Simulation summary

orthorhombic CrWPt8Pd2 in Fmmm | r2SCAN meta-GGA | average distance between Cr and its 12 nearest neighbours: 2.752 Å